{"compound": "EuFe2As2", "space_group": "I4/mmm, #139", "method": "r²SCAN", "strain at the best match to Fe(001) that keeps its symmetry [%]": 3.1, "smallest cell that fits Fe(001) within 2% [Å²]": 131, "strain at the best simple match to Fe(001) [%]": 3.1}